DFT results

Task: estimate the WC result for the (112̄0) surface plane of AsHf₂P (space group P6₃/mmc) (9.2 Å thick) (remark: doubtful: it includes the strain energy of another functional's geometry).
Answer: specific surface energy 1.93 J/m²

Q: What does PET-OMAD-S (machine-learned potential) give for the (1 1 0) surface plane of AlAuTi (space group F4̄3m) (8.5 Å thick)?
A: The specific surface energy is 1.86 J/m².

Q: What does r2SCAN+D3(BJ)-ATM give for the (1 1 0) surface plane of Cd₂OSe (space group Cmc2₁) (10.8 Å thick) (remark: doubtful: it includes the strain energy of another functional's geometry)?
A: The specific surface energy is 0.63 J/m².

Q: What does r2SCAN give for the (110) surface of Pd8In (space group I4/mmm) (17.6 Å film)?
A: The specific surface energy is 1.69 J/m².

Q: What does r2SCAN give for the (112̄0) surface plane of BaGdO₂ (space group R3̄m) (3.5 Å thick)?
A: The specific surface energy is 0.59 J/m².

Task: estimate the HSE06 result for the (100) surface of MgHg2Te3 (space group Cmc21) (13.7 Å film).
Answer: specific surface energy 0.09 J/m²

Q: What does MS-PBEl give for the (1 1 0) surface plane of Hf₂InZn (space group P4/mmm) (6.4 Å thick) (remark: doubtful: it includes the strain energy of another functional's geometry)?
A: The specific surface energy is 1.55 J/m².

Task: estimate the r2SCAN+rVV10 result for the (1 0 0) surface plane of B₂La₂N₃Ni₂Y (space group I4/mmm) (5.5 Å thick).
Answer: specific surface energy 1.98 J/m²